First-principles data

1. a layer of atomic O on the Si-terminated tetragonal WSi2(112) surface, 9.7 O atoms/nm²: r2SCAN+rVV10 on rescaled rev-vdW-DF2 geometries (remark: the same calculation in rev-vdW-DF2 missed its lab check on pure metals; the layer reconstructs the surface, and other reconstructions may be lower) mean adsorption energy per O atom (O taken from gaseous H2O minus H2, negative if exothermic) -1.45 eV
2. layer of atomic O on the Si-terminated C54-TiSi2(111) surface, axes a < b < c, 10.3 O atoms/nm²: rev-vdW-DF2 (remark: this method missed its lab check on pure metals; the clean surface is partly reconstructed; metastable, as a structure with one of the layer's atoms under the surface lies lower) mean adsorption energy per O atom (O taken from gaseous H2O minus H2, negative if exothermic) -1.31 eV
3. layer of atomic O on the Ru(0001) surface, 5.2 O atoms per nm²: BEEF-vdW on rescaled rev-vdW-DF2 geometries (remark: the same calculation in rev-vdW-DF2 missed its lab check on pure metals) mean adsorption energy per O atom (O taken from gaseous H2O minus H2, negative if exothermic) -0.24 eV